First-principles data

Li2Ca2Mg2O5 in P-3m1 by DFT-PBEsol → computed electronic band gap 3.93 eV
hexagonal LuPO4 in P6422, #181 by DFT-PBEsol → crystal density 5.483 g/cm³, mean NN distance 1.659 Å, lattice constant a 6.763 Å, c-axis length 6.191 Å, shortest distance between lutetium and a neighbouring atom 2.251 Å [lab value: LuPO4 (I41/amd): density 6.5 g/cm³ (single crystal, Ce-activated)]
monoclinic MgCdZn2S4 in Cm, #8 by DFT-PBEsol → softest optical mode frequency at q = 0 (negative if unstable) 50.39 cm^-1, orientationally averaged electronic relative permittivity ε_r,∞ 5.548, mean long-wavelength refractive index 2.355
Y6AlC2Pb in P4/mmm by DFT (LDA) → Fermi-level density of states 0.314 states/eV per atom